DFT results

Within r2SCAN meta-GGA, orthorhombic FeCo2Ir2ZnGa2 (Fmm2) is found to have a heat of formation of -0.29 eV/atom.
Within r2SCAN+rVV10, monoclinic TiWPtCu (Pm) (remark: doubtful: it includes the strain energy of another functional's geometry) is found to have a heat of formation of -0.24 eV/atom.
rhombohedral BaMnS2O8 (R-3) was studied in MS-PBEl (remark: doubtful: it includes the strain energy of another functional's geometry), where its heat of formation equals -1.85 eV/atom.
Within r2SCAN-L, monoclinic Na4Y2ScInSe8 (C2/m) (remark: doubtful: it includes the strain energy of another functional's geometry) is found to have a heat of formation of -1.62 eV/atom.
Within DFT-LDA, tetragonal Ag5Au2 (I4/mmm) (remark: doubtful: it includes the strain energy of another functional's geometry) is found to have a heat of formation of 0.02 eV/atom.
trigonal BaY2Se3 (P-3m1) (ordering with P3m1 symmetry, 17% of pairs unlike) was studied in DFT (PBEsol), where its heat of formation equals -1.90 eV/atom.
tetragonal AgZnVO4 (I-4) was studied in MS-B86bl, where its heat of formation equals -1.50 eV/atom.
K2TeCl4Br2 (I4/mmm) was studied in PET-OMAD-S (machine-learned potential), where its heat of formation equals -1.23 eV/atom.
Within MACE-MPA-0 (machine-learned potential), VFe2S4 (Cm) is found to have a heat of formation of -0.60 eV/atom.
monoclinic ordered PtNiGe0.5Si1.5 (Pm) was studied in DFT (PBEsol), where its heat of formation equals -0.60 eV/atom.
orthorhombic Si2Te (Cmcm) was studied in DFT-LDA, where its heat of formation equals 0.03 eV/atom.
cubic LiPd2Sb (Fm-3m) was studied in MACE-MPA-0 (machine-learned potential), where its heat of formation equals -0.62 eV/atom.